DFT results

isolated neutral As–Lu diatomic system, lowest state found, head-on (180° c.m. scattering), c.m. energies / scalar-relativistic r²SCAN (remark: not checked against measurements) / r_min(E = 1 eV) 1.885 Å / r_min(E = 3 eV) 1.806 Å / r_min(E = 10 eV) 1.631 Å / r_min(E = 30 eV) 1.401 Å / r_min(E = 100 eV) 1.131 Å / r_min(E = 300 eV) 0.892 Å